Calculations on RbInO2 (space group R-3m, rhombohedral) with PBEsol+D3 yield an elastic tensor component C33 of 175.7 GPa, an elastic tensor component C44 of 44.46 GPa, a ν (Hill average) of 0.275, a longitudinal wave velocity of the polycrystalline aggregate of 5.083 km/s, a polycrystalline transverse sound velocity of 2.831 km/s and a Debye temperature from elastic constants of 379.1 K.
Calculations on ordered AgTe0.25S1.75 (space group P1, triclinic) (+1.2% biaxial strain in the (001) plane) with TASK yield a calculated E_g (direct) of 1.964 eV.
With MACE-MPA-0+D3(BJ) (machine-learned potential), we obtain for Ca4N2ClI (space group P-6m2, hexagonal) a modulus of rigidity (Hill average) of 35.47 GPa, a Hill-averaged Young's modulus of 88.23 GPa, an elastic tensor component C11 of 120.5 GPa, an elastic tensor component C12 of 40.99 GPa, an elastic tensor component C13 of 24.72 GPa and an elastic tensor component C33 of 99.74 GPa.
Calculations on InAl4P4As (space group R3m, rhombohedral) with DFT-LDA yield a formation energy from the elements of -0.5 eV atom⁻¹.
With SOGGA, we obtain for ZrAgAl (space group P-6m2, hexagonal) an atomic volume of 18 Å3/atom.
With TPSS, we obtain for NbSn3S8 (space group P-3m1) (at 1 GPa) an electronic DOS in a window of about ±0.4 eV centered on the Fermi energy of 0.294 states/eV per atom.
With GGA-PBEsol, we obtain for KLiMg3O4 (space group Cm, monoclinic) (remark: without LO-TO splitting) a highest-frequency Γ mode without LO–TO splitting of 641 1/cm.
With HSE, we obtain for In4Al2AsPSb4 (space group C2, monoclinic) (at 3 GPa) a lowest zone-center optical phonon frequency (negative if imaginary) of 38.64 1/cm.
Calculations on NbCoNiAl (space group F-43m, cubic) (-1% uniaxial strain along [111]) with HSE (remark: doubtful) yield an atomic volume of 13 Å3/atom.
Calculations on WReSSe3 (space group Pmn21, orthorhombic) with r2SCAN+rVV10 yield a formation energy from the elements of -0.5 eV atom⁻¹.
Calculations on Rh3Zn (space group P4/mmm, tetragonal) with DFT-LDA yield an atomic volume of 13 Å3/atom.
Calculations on Ir2SnPb3 (space group Pn-3m, cubic) (+1.5% shear strain between [001] and [110]) with GGA-PBEsol yield a calculated bandgap of 0.0 eV.
With GGA-PBEsol, we obtain for V3B4 (space group Immm) (-2% uniaxial strain along [100]) (remark: without LO-TO splitting) a highest-frequency Γ mode without LO–TO splitting of 927 1/cm.
With PBEsol+D3, we obtain for CsSnH2Br (space group Cm) a formation energy from the elements of -0.7 eV atom⁻¹.
With GGA-PBEsol, we obtain for Hf4O (space group Pm-3m, cubic) a bulk modulus B of 150 GPa.
With HSE, we obtain for Co2TaSi2 (space group I4/mmm, tetragonal) a bulk modulus B of 242 GPa.
Calculations on Cu4Zr2Se3S3 (space group Cm, monoclinic) with GGA-PBEsol yield an atomic volume of 19 Å3/atom.
Calculations on SrNiSi (space group P4/nmm) (+1% biaxial strain in the (001) plane) with r²SCAN yield a perpendicular strain ε_⊥ along the (001) normal of -0.971 %.
Calculations on HfSn2S5Se (space group Cm, monoclinic) (-1.5% uniaxial strain along [001]) with r2SCANh yield a calculated E_g (direct) of 1.755 eV.
With WC, we obtain for In2CuAu (space group Amm2) (remark: doubtful) a ⟨v_F⟩ of 10.12 10⁵ m/s.
With r²SCAN, we obtain for RbNa2Sc3Se6 (space group Cm) a formation energy from the elements of -1.8 eV atom⁻¹.
Calculations on MgCu2S2Se (space group I-4m2) with DFT-LDA yield an electronic DOS in a window of about ±0.2 eV centered on the Fermi energy of 0.582 states/eV per atom.
Calculations on Cu2Si (space group Fm-3m, cubic) with HSE yield an atomic volume of 14 Å3/atom.
With PET-MAD-S 1.6 (machine-learned potential), we obtain for ScGaAlN3 (space group P3m1, trigonal) (+1.5% biaxial strain in the (0001) plane) a strain energy of 7.833 meV/atom and a mean biaxial stress (tension positive) of 8.471 GPa.
Calculations on Hf2GaN (space group P63/mmc, hexagonal) (+1.5% uniaxial strain along [1-100]) with HSE (remark: doubtful) yield an electronic DOS in a window of about ±0.2 eV centered on the Fermi energy of 0.264 states/eV per atom.
With SOGGA, we obtain for La2PtPdP2 (space group P-6m2, hexagonal) (+2% biaxial strain in the (0001) plane, other dimensions held) an electronic DOS in a window of about ±0.2 eV centered on the Fermi energy of 0.326 states/eV per atom, a strain energy of 16.03 meV/atom and a mean biaxial stress (tension positive) of 6.152 GPa.
With DFT-LDA, we obtain for RbCO3 (space group R-3c, rhombohedral) (remark: doubtful: it relaxed to a cell whose proportions differ from the given one's by over 8%) a lowest zone-center optical phonon frequency (negative if imaginary) of -33.41 1/cm.
With GGA-PBEsol, we obtain for WRu4Al3 (space group Pmmm, orthorhombic) an intrinsic resistivity at 300 K of 18 μΩ-cm.
Calculations on MgCd2F6 (space group P-31m, trigonal) with DFT-LDA yield a conduction-band effective mass of 0.46 m_0.
With DFT-LDA, we obtain for Ga2Al3PSb4 (space group R3m, rhombohedral) (+1.5% shear strain between [0001] and [11-20]) a calculated bandgap of 0.0 eV.
Calculations on GaAl3AsBi3 (space group P3m1, trigonal) with HSE yield a calculated bandgap of 0.0 eV.
Calculations on FeSi (space group Pm-3m) with DFT-LDA (remark: doubtful) yield an electronic DOS in a window of about ±0.2 eV centered on the Fermi energy of 0.305 states/eV per atom.